Computed values

[r2SCAN+rVV10] amorphous Si3N4 terminated with 4.3 F atoms and 4.3 NH groups per nm², etch step (*N)2(*NH)SiF + HF(g) + H2O(g) → (*N)2SiF2···*NH2 + H2O(g) (HF adding across the Si-N back bond (to *NH), with H2O as the proton's relay), Si bound before reaction to one F (1.59 Å) and three N (1.69, 1.80 and 1.84 Å), 1.16 nm² in-plane cell (remark: one patch of a glass that a learned potential made; one site of one small amorphous model; the surface is metastable, as it has a lower form): ΔE_ZPE (coadsorption of both molecules, before reaction) = 0.20 eV
[HISS] monoclinic zirconium oxide (space group P2_1/c), As replacing O, at the O site with 3 Zr neighbors (average distance 2.09 Å), spin moment 0 μB in the +1 charge state and 1 μB in the 0 charge state, with the +1 charge state in a metastable structure (remark: it has rearranged away from the named sites; a lower electronic state was found; one charge is never the lowest (negative U); such values missed their lab check): vertical emission energy for recombination of a conduction band electron with the defect in charge state +1 = 0.19 eV, E_opt (vertical), electron photoionization to the conduction band from charge 0 = 3.74 eV
[ωB97M-V/SMD//B3LYP-D4] aqueous reaction between the NH2O⁻ anion and SiF3-H that breaks the Si–H bond, microsolvated by 3 extra waters, 1 mol/L etchant, associative route (remark: this method missed its lab check): gas-phase electronic contribution to ΔG‡ at 25 °C = 83.3 kJ mol⁻¹, continuum solvation correction ΔΔG_solv to the free-energy barrier at 25 °C = -27.5 kJ mol⁻¹, vibrational zero-point term in the activation Gibbs energy at T = 25 °C = -11.6 kJ mol⁻¹, thermal enthalpy contribution to the Gibbs free energy of activation at 25 °C = -3.5 kJ mol⁻¹, −TΔS contribution to ΔG‡ at 25 °C = 9.1 kJ mol⁻¹
[DD-PBE0 on HSE06 geometries] gallium(III) nitride, Ag interstitial defect, charge +2, spin 1/2, about Cs symmetry, nucleus: Ga with 4 N at 1.90 to 1.95 Å, 1.9 Å from the atom with the most spin (remark: the isotropic part lacks core polarization): Fermi contact term for ⁶⁹Ga = -77.0 MHz, anisotropic part (A∥ − a_iso)/2 of the ⁶⁹Ga hyperfine interaction = -0.74 MHz
[rev-vdW-DF2] a 5-layer stack of MoSe2 in AbA BcB CaC BcB AbA stacking, sites lettered from the bottom, anions in capitals (remark: not checked against measurements; sensitive to the choice of valence shells): E_b per interface = 22.61 meV/Å^2
[ωB97M-V//r2SCAN+rVV10] RuCp2 adsorbed on α-quartz SiO2(10-10) with 7.6 vicinal silanols per nm², adsorbed without dissociation, 0.76/nm² (remark: the same calculation in r2SCAN+rVV10 missed its lab check): E_slab+ads − E_slab − E_ads,free = -0.65 eV
[r2SCAN] wurtzite ZnO (space group P63mc), Ag on Zn's site next to Al on Zn's site, charge +1, C1 symmetry, local vibrational mode: the 7th highest of 8, in a phonon gap (remark: its lab check passed, but had no case like this): harmonic vibrational frequency = 309 cm^-1
[HSE06-D3//r2SCAN+rVV10] AlEt3 adsorbed on bare hexagonal La2O3(0001), coverage 0.83 per nm², intact (remark: not checked against measurements; counts from the monomer, though the vapour can be largely dimers): E_slab+ads − E_slab − E_ads,free = -2.86 eV
[HSE06 ΔSCF on r2SCAN+rVV10 geometries] hydroxylated m-HfO2(-111) with terminal and bridging OH coverages of 2.3 and 2.3 nm⁻², C atom (in C10H14IrO4; bonded to O and 2 C; one of 4 alike) of the adsorbed product of the step O-H* + Ir(acac)3 → O-Ir(acac)2* + Hacac, areal coverage of 0.76 per square nanometer (remark: its lab check passed, but had no case like this; the product may have lower forms; less sure, as electrons probably drifted into a level that the hole pulls down): binding energy E_b of the carbon 1s level with respect to the vacuum level of the surface without adsorbates (calibrated to one measured line) = 292.00 eV
[transition-state theory on r2SCAN+rVV10] α-AlF3(01-12) at its sixfold site, ligand transfer F* + BBr3 → Br* + BFBr2, which hands Br to a top Al atom (originally bonded to 6 F), 1.92 nm² cell (remark: this method missed its lab check on barriers; the products lie above the transition state): log10 r (r in s⁻¹ per free site) from the gas phase at 1 Torr, 350 °C = 4.0, log10 k_ads→TS (s⁻¹) at 150 °C, adsorbed state as reactant = 5.7, log10 k_ads→TS (s⁻¹) at 250 °C, adsorbed state as reactant = 7.2, log10 k_ads→TS (s⁻¹) at 350 °C, adsorbed state as reactant = 8.1
[RPBE//r2SCAN+rVV10] hydrogen-covered AlN(0001), reaction SiH2Cl2(g) + H* → SiH2Cl* + HCl(g) (exchange with a surface group; the molecule's Si atom gives one of its own H atoms to the leaving group, and takes the surface's) at a surface Al atom, H on 75% of the outermost-layer atoms, 1.00 nm² cell (remark: not checked against measurements; other bonds change too): final-state energy with the by-product desorbed, referenced to the isolated reactants = -0.15 eV
[r2SCAN] tantalum mononitride (space group P-6m2), Ge diffusion via vacancies, substituting for N, as a complex with a vacant N site: q_Bader(Ge) at the transition state = -1.06 e, Ge magnetic moment at the saddle point = 0 Bohr magnetons, relaxation volume at the saddle point = 15.8 Å3, minimum Ge-Ta distance at the transition state = 2.34 angstrom, minimum Ge-N distance at the transition state = 2.94 angstrom
[HISS] O vacancy–N complex near the amorphous Al2O3/bixbyite In2O3(001) interface, 2.4 Å past interface 1 into the bixbyite In2O3 (remark: one site in one model; a metastable level in HSE06; includes a wider rearrangement of the stack; the same calculation in HSE06 missed its lab check): +2/+1 ionization level above the VBM of bixbyite In2O3 = 2.35 eV
[B3LYP-D4/C-PCM] second intermediate in the aqueous cleavage of the Ge-Ge bond of Ge(OH)3-GeH3 (a cluster model of germanium) by HF2⁻, 3 further explicit waters, etchant at 1 mol/L, associative path; at this point: with the bond broken and a new group on the center: angle between the newly bound group and the leaving group at the reaction center = 152 degrees
[r2SCAN-D4//ωB97X-D3(BJ)] the gas-phase ligand exchange RuHF4 + SiH4 → RuH2F3 + SiH3F (remark: not checked against measurements): 298 K activation enthalpy along the spin-quartet route from the free reactants = 34.7 kJ mol⁻¹
[G0W0@ωB97X-D3(BJ)//ωB97X-D3(BJ)] gaseous Mg(allyl)2, name: bis(allyl)magnesium (remark: not checked against measurements): binding energy of occupied level 2 counted down from the HOMO, degenerate levels counted once = 11.3 eV, binding energy of occupied level 3 counted down from the HOMO, degenerate levels counted once = 12.3 eV, binding energy of occupied level 4 counted down from the HOMO, degenerate levels counted once = 13.0 eV, binding energy of occupied level 5 counted down from the HOMO, degenerate levels counted once = 13.3 eV, binding energy of occupied level 6 counted down from the HOMO, degenerate levels counted once = 14.6 eV, binding energy of occupied level 7 counted down from the HOMO, degenerate levels counted once = 16.1 eV
[PBEsol] Cu diffusion along the Σ7 (21-30)[0001] symmetric tilt grain boundary in hcp Ru (remark: the same calculation in r2SCAN missed its lab check): energy of substitutional Cu relative to the lowest-energy Cu configuration there = 0.00 eV, energy of the Cu–vacancy pair on the Ru lattice sites above the Cu ground-state configuration there = 0.85 eV, relative energy of the Cu interstitial or interstitialcy, referenced to the most stable Cu state there = 0.95 eV
[r2SCAN+rVV10] HfO2, tetragonal, S.G. P42/nmc, cation sites 9.38% Al and 9.38% P, unstressed, disorder represented by a single Hf26Al3P3O64 quasirandom cell (remark: the tetragonal cell is distorted, and is tetragonal only on average; the cell is held, and may deform if free): average Born effective charge of Al = 3.25 e, average Born effective charge of Hf = 5.14 e, average Born effective charge of P = 4.03 e, average Born effective charge of O = -2.43 e
[harmonic transition-state theory on optB88-vdW//rev-vdW-DF2] ZrCl2* → ZrCl* + Cl* on D0₂₃-ZrAl3(110), Al-terminated (remark: the same calculation in rev-vdW-DF2 missed its lab check on barriers): log10 k_f(200 °C) in s⁻¹ = 5.2, log10 k_f(300 °C) in s⁻¹ = 6.5, log10 k_f(400 °C) in s⁻¹ = 7.4, base-10 logarithm of the per-site reverse rate constant in s⁻¹ at 300 °C and unit coverages = 7.6
[transition-state theory with Eckart tunneling on ωB97M-V//ωB97X-D3(BJ)] the gas-phase ligand exchange ReCl5 + SiH(CH3)3 → ReHCl4 + SiCl(CH3)3 (remark: not checked against measurements; strong spin-orbit coupling is left out): log10 of the high-pressure-limit rate constant (cm³ molecule⁻¹ s⁻¹) at 100 °C = -16.0, log10 of the high-pressure-limit rate constant (cm³ molecule⁻¹ s⁻¹) at 200 °C = -15.7, log10 of the high-pressure-limit rate constant (cm³ molecule⁻¹ s⁻¹) at 300 °C = -15.5, log10 of the high-pressure-limit rate constant (cm³ molecule⁻¹ s⁻¹) at 400 °C = -15.4
[rev-vdW-DF2//r2SCAN+rVV10] initially bare W(110), after adsorbing 7.1 S per nm², reaction H2S(g) → S(surface) + H2(g), 0.85 nm² cell (remark: r2SCAN+rVV10 missed its lab check): avg. reaction energy, zero to current coverage = -2.91 eV
[r2SCAN on HSE06 geometries] bixbyite indium sesquioxide (space group Ia-3), Zn replacing In complexed with Zr replacing In, charge +1, spin 1/2, on the In site with 6 O at a mean 2.19 Å and the In site with 6 O at a mean 2.19 Å, about C1 symmetry, nucleus: In with 6 O at 2.12 to 2.26 Å, 2.26 Å from the atom with the most spin: e²Qq/h of ¹¹⁵In = 153 MHz, Voronoi spin population of the atom = -0.006 electrons
[RPBE//rev-vdW-DF2] reaction Rh(C2H4)2(Cp)* → Rh(C2H4)2* + (Cp)* on Rh(111) precovered with 10.2 O per nm², periodic surface cell of 1.57 square nanometres (remark: the barrier may be too high, as the path starts above the reactants' lowest state; the clean surface's value is doubtful; DFT didn't follow the whole path; it binds differently on the clean surface): TS energy shift, covered minus clean surface, gas-referenced = 1.32 eV
[HSE06 on r2SCAN geometries] amorphous gallium-zinc oxide (2:1 Ga:Zn), O atom (neighbours Ga at 1.83 Å (which has 3 O), Zn at 1.90 Å (3 O), Zn at 1.92 Å (4 O); 2.26 Å from the defect) at an O vacancy holding one H (charge 0; as H on metal; the missing O was bonded to 2 Ga and 1 Zn; nearest metals Ga at 1.7 Å, Ga at 1.9 Å, Zn at 2.0 Å, Zn at 3.1 Å and Ga at 3.3 Å) (remark: not checked against measurements; a learned potential made the glass; it may ionize in a larger cell; this form is never the stable one in HSE06): isotropic ¹⁷O hyperfine constant a_iso = -29.7 MHz, principal ¹⁷O HFCC (smallest in magnitude) = -20.6 MHz, ¹⁷O HFC tensor principal value of intermediate magnitude = -21.1 MHz, largest-magnitude ¹⁷O A-tensor principal component = -47.3 MHz
[HSE06] interstitial O near the interface of amorphous ZrO2 on amorphous Al2O3, 2.7 Å into the amorphous ZrO2 from interface 1, bonded to 1 Al + 1 O at charge +2, bonded to 3 Al at charge -2 (remark: one site in one model; a metastable level; includes a wider rearrangement of the stack; the defect moves or rebonds away from this site; not converged with the cell's size; its depth differs with its charge; this method missed its lab check): E_t − E_v (0/-1), a-ZrO2 = 2.12 eV, energy from the 0/-1 transition level up to the amorphous ZrO2 CBM = 2.94 eV, E_t − E_v (0/-1), a-Al2O3 = 2.17 eV, energy from the 0/-1 transition level up to the amorphous Al2O3 CBM = 3.27 eV
[RPBE//rev-vdW-DF2] loss of one H atom from adsorbed CH3OH to the Ir(111) surface, leaving CH3O* and H*, at an oxygen precoverage of 9.7 atoms per nm², periodic surface cell of 1.03 square nanometres (remark: not checked against measurements; the layer rearranges into a higher form than its reference, and a lower one may exist; the search may have missed a lower arrangement of the layer): ΔE_r (each adsorbed species calculated separately) = 1.10 eV
[LAK on r2SCAN geometries] amorphous gallium-zinc oxide (1:2 Ga:Zn), O atom (bonded to 1 Ga and 3 Zn; 2.73 Å from the defect) at an O vacancy holding two H (charge 0; as two H on metals; the missing O was bonded to 1 Ga and 3 Zn; nearest metals Zn at 2.0 Å, Ga at 2.2 Å, Zn at 2.3 Å, Zn at 2.3 Å and Ga at 3.3 Å) (remark: such values missed their lab check; a learned potential made the glass): NQCC C_Q for ¹⁷O = 2.34 MHz
[r2SCAN on r2SCAN+rVV10 geometries] slab model of the monoclinic ZrO2 (-111) surface (P21/c, free-standing, 6 cation layers), unpassivated, 44 Å² surface cell containing 1 Zn_Zr and 1 oxygen vacancy, dopants mid-slab (remark: not checked against measurements): ΔE_sol for host + wurtzite ZnO → doped host + monoclinic ZrO2 = 2.136 eV per Zn, magnitude of the change in the vacuum-level step ΔE_vac due to doping = 0.40 eV
[rev-vdW-DF2] an antiparallel bilayer of GaSe-type GaTe in AbbA AccA stacking, sites lettered from the bottom, anions in capitals (remark: not checked against measurements; sensitive to the choice of valence shells): energy relative to AbbA BaaB stacking = 84.10 meV per unit cell, interlayer distance between facing atomic planes = 4.218 angstrom
[binary-encounter-Bethe (BEB) theory on G0W0 levels//ωB97X-D3(BJ)] gaseous B(NH3), name: ammineboron (remark: not checked against measurements): total ionization cross section at an incident electron energy of 8 eV = 0.599 Å², total ionization cross section at an incident electron energy of 10 eV = 1.40 Å², total ionization cross section at an incident electron energy of 12 eV = 2.18 Å², total ionization cross section at an incident electron energy of 15 eV = 3.06 Å², total ionization cross section at an incident electron energy of 20 eV = 4.15 Å², total ionization cross section at an incident electron energy of 30 eV = 5.66 Å²
[r2SCAN] amorphous indium-gallium oxide (1:1 In:Ga), O atom (bonded to 1 In and 2 Ga; 3.15 Å from the defect) at an O vacancy holding one H (charge -1; as H on metal; the missing O was bonded to 1 In and 2 Ga; nearest metals Ga at 1.6 Å, Ga at 1.6 Å, In at 2.3 Å, In at 3.4 Å and Ga at 3.6 Å) (remark: such values missed their lab check; a learned potential made the glass; metals trap two of the electrons, and in HSE06 such forms are almost never as stable as charge +1): NQCC C_Q for ¹⁷O = 4.98 MHz, quadrupole asymmetry parameter η = 0.22
[r2SCAN] bcc Mo Σ19 (116)[1-10] symmetric tilt grain boundary containing Ga, solute on the Mo site 0.9 Å away from the interface plane, boundary area of 0.61 nm² per solute atom (remark: this method missed its lab check): segregation energy relative to a substitutional site in bulk Mo (negative = favorable segregation) = -0.90 eV